DFT results

RPBE on r2SCAN geometries run on HfC (hafnium carbide) in Fm-3m, #225, vacancy-assisted antimony migration, replacing carbon, with a carbon-site vacancy as its partner (remark: not checked against measurements) finished: solute–vacancy binding energy (positive = attractive) = 0.18 eV